First-principles data

[DFT-PBE] AgCo₂Pd (P2/m) (remark: doubtful: it includes the strain energy of another functional's geometry): energy of mixing from CoAg and CoPd in the R-3m structure = 16.83 meV/atom
[DFT (LDA)] ordered TaAs₀.₅P₀.₅ (Imm2): density of states within about 0.2 eV of the Fermi level = 0.137 states/eV per atom
[PET-OMat-S (machine-learned potential)] CaSb₂Zn₂ (P3̄m1), (112̄0)-oriented surface, film thickness 6.6 Å: surface energy = 0.4 J/m²
[LAK] CdPt₂Sn (P6̄m2), neutral Sn vacancy (V_Sn), calculated in a cell of 32 atoms: density of states within about 0.4 eV of the Fermi level = 0.317 states/eV per atom
[PET-OMat-S (machine-learned potential)] caesium tetrafluorobromate (C2/m), S replacing Br (S_Br) (site 2 of 2), 1 of 4 replaced: substitution energy = -0.8 eV
[DFT-PBE] ordered Sc₀.₄In₀.₂Ga₀.₄N (Cm): mean distance from Ga to its 5 nearest neighbours = 2.150 Å
[HSE06@PBE] Cl₆CsKSn (F4̄3m): calculated band gap = 3.8 eV
[GLLB-SC] BiTe₃Y (R3m), 2D slab, thickness 1 layer: calculated smallest direct gap = 2.118 eV
[PBE+D3(BJ)] CsCl-type CdSr, neutral Sr vacancy (V_Sr), in the strontium-rich limit, using a cell of 32 atoms (remark: doubtful: it includes the strain energy of another functional's geometry): defect formation energy = 2.0 eV
[DFT-PBE] ordered Hf₀.₅Zr₀.₅O₂ (I4₁/a), (110)-oriented surface, film thickness 3.6 Å: calculated smallest direct gap = 3.753 eV
[PET-OMAD-S (machine-learned potential)] ordered Ga₀.₆Al₀.₄P (Cm), neutral Ga self-interstitial (Gaᵢ), 30-atom cell, chemical potentials of the pure elements: defect formation energy = 2.7 eV
[PBE+D3(BJ)] Al₆As₅P (Cm), (010)-oriented surface, film thickness 18.1 Å: calculated band gap = 1.0 eV